Computed values

When a freestanding (1̄11)-oriented monoclinic ZrO₂ (P21/c) thin film with a thickness of 6 cation layers (with 2 H2O taken up on each face, doped with 2 N for O and 1 O vacancy per 44 Å² cell, dopants in the outermost cation layer) is calculated with r2SCAN on r2SCAN+rVV10 geometries (remark: not checked against measurements), the solution energy (taking up NH3 and giving off H2O) is 1.149 eV per N.

When an unsupported 6-cation-layer (010) slab cleaved from ferroelectric o-HfO₂ (Pca21) (polar axis c, 2×1 cell, bare, doped with 2 N for O and 1 O vacancy per 53 Å² cell, dopants in the outermost cation layer at the face with the higher vacuum level before doping) is calculated with LDA on r2SCAN+rVV10 geometries (remark: not checked against measurements), the solution energy (taking up NH3 and giving off H2O) is 2.622 eV per N and the change on doping in the vacuum-level step (face with the higher vacuum level before doping minus face with the lower vacuum level before doping) is -0.31 eV.